Computed values

PET-OMAD-S (machine-learned potential) gives ordered In₀.₅Ga₀.₅P₀.₅As₀.₅ [No. 17] an elastic Debye temperature of 288.9 K.
optB88-vdW gives a neutral B interstitial (Bᵢ) in stillwellite-type BaBAsO₅ (24-atom cell, from the pure elements) (remark: doubtful: it includes the strain energy of another functional's geometry) a formation energy of -0.77 eV.
r2SCAN+SOC predicts that Ca2Pd9Sb4 [P-3m1] (remark: doubtful: it includes the strain energy of another functional's geometry) has a formation energy of -0.58 eV/atom.
LAK predicts that Al₄C₃ [No. 12] has an onset of strong absorption (10 per μm) of 4.075 eV, a reflectance at 589 nm of 21.37 %, a refractive index at 589 nm of 2.719, an extinction coefficient at 589 nm of 0.000, a refractive index at 193 nm of 2.753 and an extinction coefficient at 193 nm of 2.241. Experimentally, Al4C3 (R-3m) has a refractive index of 2.7 (at 589 nm, single value).
DFT-r2SCAN gives W incorporated on the Mo sublattice (WMo) (3-fold site) in HfMoCN [No. 157] (1 in 9) a substitution energy of 0.12 eV.
MACE-MPA-0 (machine-learned potential) gives a neutral interstitial H atom (Hᵢ) in tetragonal PdO [No. 131] (32-atom cell, O-rich) a formation energy of 0.13 eV.
HSEsol gives the (100) surface of TaNb2W8 [C2/m] (7.8 Å film) a density of states within about 0.2 eV of the Fermi level of 0.681 states/eV per atom.
mBEEF gives CrPdAs (010) [No. 62] (7.5 Å film) (remark: doubtful: it includes the strain energy of another functional's geometry) a surface energy of 1.12 J/m2.
PBEsol+D3(BJ) gives a neutral interstitial H atom (Hᵢ) in MgZn₆O₇ [No. 8] (28-atom cell) a calculated widest gap near the Fermi level of 0.792 eV and a calculated gap between filled and empty levels of 0.000 eV.
AM05 gives Lu incorporated on the Nb sublattice (LuNb) in NbTe₄ [No. 15] (1 in 6) (remark: doubtful: it includes the strain energy of another functional's geometry) a substitution energy of -1.41 eV.
DFT-HSE06 gives Fe₅Si (010) [No. 65] (11.8 Å film) a calculated band gap of 0.00 eV.
DFT-PBEsol predicts that a neutral vacant O site (VO) in Ba₂ScTiO₆ [No. 225] (30-atom cell, from the pure elements) (remark: doubtful) has a formation energy of 0.23 eV.